Simulation summary

We ran DFT-r2SCAN on a Ga atom (bonded to 5 O; 2.94 Å from the defect) at interstitial H (charge +1; as a hydroxyl; nearest metals In at 2.5 Å, Zn at 2.6 Å, Zn at 2.8 Å, Ga at 2.9 Å and Zn at 3.2 Å) in amorphous InGaZnO4 of low density (5.53 g/cm³) (remark: not checked against measurements; a learned potential made the glass; without the cell's charged background, about 0.2 eV higher per unit of positive charge; with the core hole its sign may differ) and found that its Ga 1s BE shift (initial state only) vs. mean Ga BE of the defect-free film is 0.14 eV and its initial-state Ga 1s core-level binding energy shift relative to the same atom in the defect-free structure is -0.02 eV.